Calculated properties

Compound & System & Theory & Remark & Result \\
\hline
non-crystalline HfO$_2$ with 6.7 surface OH groups per square nanometer & reaction O-H* + Ru(cymene)(chd) → O-Ru(cymene)(chd·H)* (Ru(cymene)(chd) = (1,3-cyclohexadiene)(p-cymene)ruthenium), 1.19 nm² periodic slab, gas held at 10 Pa & transition-state theory on optB88-vdW//r2SCAN+rVV10 & r2SCAN+rVV10 missed its lab check on sticking probabilities; a lower path may exist; one patch of a glass that a learned potential made; the product can fall back, so it assumes a further step that takes 1 s & log10(r$_{net}$ / s⁻¹) per site at 150 °C, competing reactions neglected -6.5; log10(r$_{net}$ / s⁻¹) per site at 250 °C, competing reactions neglected -5.9; log10(r$_{net}$ / s⁻¹) per site at 350 °C, competing reactions neglected -7.3; log10(r$_{net}$ / s⁻¹) per site at 450 °C, competing reactions neglected -8.5 \\
non-crystalline SiO$_2$ with 4.1 surface OH groups per square nanometer & reaction O-[C3H9Si]* + RuCpEt(CO)2 → O-Ru(C5H5)(CO)2* + [C3H9Si]Et (RuCpEt(CO)2 = dicarbonyl(cyclopentadienyl)(ethyl)ruthenium) at a full inhibitor layer of (dimethylamino)trimethylsilane (bound by SiMe3(NMe2) + H* → SiC3H9* + C2H7N; 2.8 per nm²), 1.45 nm² periodic slab, gas held at 10 Pa & transition-state theory on HSE06-D3(BJ)//r2SCAN+rVV10 & not checked against measurements; from a constrained structure, not a true saddle; one patch of a glass that a learned potential made; the final products' energy is unknown; the slab has a lower form; with estimated vibrations & log10(r$_{net}$ / s⁻¹) per site at 150 °C, competing reactions neglected -42.5; log10(r$_{net}$ / s⁻¹) per site at 250 °C, competing reactions neglected -34.6; log10(r$_{net}$ / s⁻¹) per site at 350 °C, competing reactions neglected -29.2 \\
clean W(110) surface & reaction WCl5 → WCl4* + Cl* at a full inhibitor layer of acetic acid (bound by AcOH → C2H3O2* + ½ H2; 7.4 per nm²), 1.48 nm² periodic slab, gas held at 10 Pa & transition-state theory on rev-vdW-DF2//r2SCAN+rVV10 & not checked against measurements; from a constrained structure, not a true saddle; the adsorbed precursor is ionized, so this holds only at about one per cell; the final products' energy is unknown; with estimated vibrations & log10(r$_{net}$ / s⁻¹) per site at 250 °C, competing reactions neglected -43.5; log10(r$_{net}$ / s⁻¹) per site at 400 °C, competing reactions neglected -34.0; log10(r$_{net}$ / s⁻¹) per site at 550 °C, competing reactions neglected -27.8 \\
amorphous Si3N4 with 4.3 NH2 and 4.3 NH per nm² & reaction [C2H3O2]* + Hf(NEtMe)4 → NEtMe* + [C2H3O2]Hf(NEtMe)3 (Hf(NEtMe)4 = tetrakis(ethylmethylamido)hafnium) at a full inhibitor layer of acetic acid (bound by AcOH + NH2* → C2H3O2* + NH3; 4.3 per nm²), less one molecule per cell,, 1.16 nm² cell, gas at 10 Pa & transition-state theory on optB88-vdW//r2SCAN+rVV10 & not checked against measurements; crowded by its periodic images; from a constrained structure, not a true saddle; its edge-sharing tetrahedra may be unusually reactive; one patch of a glass that a learned potential made; the slab has a lower form; with estimated vibrations & log10(r$_{net}$ / s⁻¹) per site at 150 °C, competing reactions neglected -13.9; log10(r$_{net}$ / s⁻¹) per site at 250 °C, competing reactions neglected -12.3; log10(r$_{net}$ / s⁻¹) per site at 350 °C, competing reactions neglected -11.2 \\
clean Ru(0001) surface & reaction [C5H7O2]* + MoCl5 → Cl* + [C5H7O2]MoCl4* at a full inhibitor layer of acetylacetone (enol) (bound by Hacac → C5H7O2* + ½ H2; 2.5 per nm²), 1.57 nm² periodic slab, gas held at 10 Pa & transition-state theory on rev-vdW-DF2//r2SCAN+rVV10 & not checked against measurements; from a constrained structure, not a true saddle; the adsorbed precursor is ionized, so this holds only at about one per cell; the product can fall back, so it assumes a further step that takes 1 s; the top may be a constrained point on the way into the layer; with estimated vibrations & log10(r$_{net}$ / s⁻¹) per site at 250 °C, competing reactions neglected 3.9; log10(r$_{net}$ / s⁻¹) per site at 400 °C, competing reactions neglected 0.7; log10(r$_{net}$ / s⁻¹) per site at 550 °C, competing reactions neglected -2.0 \\
bare TiN(100) surface & reaction [C4H9S]* + Ru(EtCp)2 → EtCp* + [C4H9S]Ru(EtCp) (Ru(EtCp)2 = bis(ethylcyclopentadienyl)ruthenium) at a full inhibitor layer of butanethiol (bound by BuSH → C4H9S* + ½ H2; 5.6 per nm²), less one molecule per cell,, 1.78 nm² periodic slab, gas held at 10 Pa & transition-state theory on optB88-vdW//r2SCAN+rVV10 & not checked against measurements; from a constrained structure, not a true saddle; the final products' energy is unknown; the reference layer relaxed to a lower form; with estimated vibrations & log10(r$_{net}$ / s⁻¹) per site at 150 °C, competing reactions neglected -47.9; log10(r$_{net}$ / s⁻¹) per site at 250 °C, competing reactions neglected -38.9; log10(r$_{net}$ / s⁻¹) per site at 350 °C, competing reactions neglected -32.8 \\
clean Mo(110) surface & reaction [C2H5O]* + Ru(tmm)(CO)3 → [C2H5O]Ru(tmm)(CO)2* + CO (Ru(tmm)(CO)3 = tricarbonyl(trimethylenemethane)ruthenium) at a full inhibitor layer of ethanol (bound by EtOH → C2H5O* + ½ H2; 5.9 per nm²), 1.54 nm² periodic slab, gas held at 10 Pa & transition-state theory on rev-vdW-DF2//r2SCAN+rVV10 & not checked against measurements; from a constrained structure, not a true saddle; the final products' energy is unknown; with estimated vibrations & log10(r$_{net}$ / s⁻¹) per site at 150 °C, competing reactions neglected -34.4; log10(r$_{net}$ / s⁻¹) per site at 250 °C, competing reactions neglected -28.4; log10(r$_{net}$ / s⁻¹) per site at 350 °C, competing reactions neglected -24.3 \\
bare Cu(111) & reaction [I]* + Ru(EtCp)2 → EtCp* + [I]Ru(EtCp) (Ru(EtCp)2 = bis(ethylcyclopentadienyl)ruthenium) at a full inhibitor layer of iodoethane (bound by EtI → C2H5* + I*; 2.7 per nm²), less one molecule per cell,, 1.48 nm² cell, gas at 10 Pa & transition-state theory on optB88-vdW//r2SCAN+rVV10 & not checked against measurements; an unconfirmed saddle; with estimated vibrations & log10(r$_{net}$ / s⁻¹) per site at 150 °C, competing reactions neglected -26.0; log10(r$_{net}$ / s⁻¹) per site at 250 °C, competing reactions neglected -20.4; log10(r$_{net}$ / s⁻¹) per site at 350 °C, competing reactions neglected -16.7 \\
amorphous Al2O3 with 7.2 OH per nm² & reaction MoF6 → MoF5* + F* at a full inhibitor layer of acetic acid (bound by AcOH + OH* → C2H3O2* + H2O; 5.4 per nm²), less one molecule per cell,, 1.11 nm² cell, gas at 10 Pa & transition-state theory on optB88-vdW//r2SCAN+rVV10 & not checked against measurements; one patch of a glass that a learned potential made; other bonds change too; the product can fall back, so it assumes a further step that takes 1 s; the reference layer relaxed to a lower form; the slab has a lower form; with estimated vibrations & log10(r$_{net}$ / s⁻¹) per site at 250 °C, competing reactions neglected -21.4; log10(r$_{net}$ / s⁻¹) per site at 400 °C, competing reactions neglected -19.5; log10(r$_{net}$ / s⁻¹) per site at 550 °C, competing reactions neglected -18.2 \\
OH-covered Cu$_2$O(100) (5.6 bridging OH per nm²), a model for native Cu oxide & reaction [C4H12NSi]* + Ru(tmm)(CO)3 → [C4H12NSi]Ru(tmm)(CO)2* + CO (Ru(tmm)(CO)3 = tricarbonyl(trimethylenemethane)ruthenium) at a full inhibitor layer of bis(dimethylamino)dimethylsilane (bound by SiMe2(NMe2)2 + H* → SiC4H12N* + C2H7N; 1.4 per nm²), less one molecule per cell,, 1.43 nm² periodic slab, gas held at 10 Pa & transition-state theory on rev-vdW-DF2//r2SCAN+rVV10 & not checked against measurements; an unconfirmed saddle; with estimated vibrations & log10(r$_{net}$ / s⁻¹) per site at 150 °C, competing reactions neglected -20.0; log10(r$_{net}$ / s⁻¹) per site at 250 °C, competing reactions neglected -16.3; log10(r$_{net}$ / s⁻¹) per site at 350 °C, competing reactions neglected -13.8 \\
non-crystalline TiO$_2$ with 4.1 surface OH groups per square nanometer & reaction [C4H9S]* + TiCl4 → Cl* + [C4H9S]TiCl3 at a full inhibitor layer of butanethiol (bound by BuSH + OH* → C4H9S* + H2O; 2.7 per nm²), less one molecule per cell,, 1.46 nm² periodic slab, gas held at 10 Pa & transition-state theory on optB88-vdW//r2SCAN+rVV10 & not checked against measurements; in the adsorbed product the ligand only bridges to the surface; no saddle was found; one patch of a glass that a learned potential made; the products lie above the transition state; with estimated vibrations & log10(r$_{net}$ / s⁻¹) per site at 150 °C, competing reactions neglected -2.4; log10(r$_{net}$ / s⁻¹) per site at 250 °C, competing reactions neglected 1.7; log10(r$_{net}$ / s⁻¹) per site at 350 °C, competing reactions neglected 3.3 \\
hydroxylated monoclinic ZrO$_2$(-111) facet bearing 4.5 bridging OH groups per square nanometer & reaction O-H* + MoO2Cl2 → O-MoO2Cl* + HCl at a full inhibitor layer of aniline (bound by aniline + OH* → C6H6N* + H2O; 2.3 per nm²), 1.33 nm² periodic slab, gas held at 10 Pa & transition-state theory on rev-vdW-DF2//r2SCAN+rVV10 & not checked against measurements; from a constrained structure, not a true saddle; the products lie above the transition state; the separated products may be too high; with estimated vibrations & log10(r$_{net}$ / s⁻¹) per site at 250 °C, competing reactions neglected -1.6; log10(r$_{net}$ / s⁻¹) per site at 400 °C, competing reactions neglected 0.3; log10(r$_{net}$ / s⁻¹) per site at 550 °C, competing reactions neglected 0.0 \\